GGA-PBEsol run on diffusion of the Al self-interstitial along the Σ3 (112)[1-10] symmetric tilt grain boundary in CsCl-type RhAl (remark: not checked against measurements) finished: energy of the defect at the boundary minus that of the same defect in bulk RhAl = -2.67 eV